compound; space group; system; method; lowest q = 0 optical phonon frequency ν_opt (minus sign if imaginary) [cm-1]
InSnS3; P-31m; -; HSE06+D3(BJ); 56.67
Ba₂Sc₂O₅; P4/mmm, tetragonal; at a pressure of 9 GPa; CHGNet 0.3.0 (machine-learned potential); 86.13
Ba₂V₃O₉; P2₁, monoclinic; (001) biaxial strain, ε∥ = +1%, ε⊥ = 0; PBEsol; 49.89
MgGaAlO₄; Imma, orthorhombic; with the lattice vectors of MgInAlO₄; r²SCAN; 141.8